compound, system, functional, remark, ⁷¹Ga quadrupolar coupling constant C_Q [MHz]
a-InGaZnO₄ model prepared by cooling at 3 K/ps, "Ga atom (bonded to 4 O at 1.82 to 1.90 Å), defect-free, quenched sample 3", r2SCAN with semicore states, such values missed their lab check; a learned potential made the glass, 20.4